Simulation summary

CCSD(T) with measured sublimation enthalpies predicts that the reaction RuCp2(g) + 6 O3(g) → Ru(s) + 8 CO2(g) + 2 CO(g) + 5 H2(g) has a ΔrH(298 K) of -46.35 eV.

ωB97M-V with measured sublimation enthalpies gives the reaction 2 MoOF4(g) + B2H6(g) → Mo(s) + MoO2F2(g) + 2 BF3(g) + 3 H2(g) (remark: this method missed its lab check) a ΔrH(298 K) of -6.50 eV.

ωB97M-V with measured sublimation enthalpies gives the reaction 1/2 [RhCl(CO)2]2(g) → Rh(s) + 2 CO(g) + Cl(g) (remark: this method missed its lab check) a ΔrH(298 K) of 2.80 eV.